First-principles data

Calculations on Cs$_3$Cl$_2$I [P$\bar{3}$m1, No. 164] with PBEsol yield a volume of 45.5 Å3/atom.
With r2SCAN, we obtain for CaF$_2$ (calcium fluoride) [Pnma, No. 62] a total (electronic + ionic) dielectric constant of 10.6. As measured, CaF2 (cubic, Fm-3m) has a static permittivity of 6.81 (single crystal, 300 K).